DFT results

Crystal  System  Functional  Remark  Result
gaseous LaBr2(NH2)⁻  doublet, anion of: amidodibromolanthanum  ωB97X-D3(BJ)  -  La–Br distance (center to ligand) 2.834 angstrom; R_La–N 2.307 angstrom; ∠Br–La–Br 121 °; Br-La-N bond angle (min.) 109 °; maximum Br-La-N angle 110 °
gaseous LaBr2⁻  singlet, anion of: lanthanum dibromide  ωB97X-D3(BJ)  -  La–Br distance (center to ligand) 2.777 angstrom; ∠Br–La–Br 135 °
gaseous LaBr  -  PBE0-D3(BJ)  a ground state's spin is unsure  coordination bond length La-Br, central atom to ligand 2.670 angstrom; q_IAO of the central La 0.29 e; net Bader charge on the La center 0.68 e
gaseous LaBr⁺  doublet, cation of: lanthanum monobromide  ωB97X-D3(BJ)  -  R_La–Br 2.618 angstrom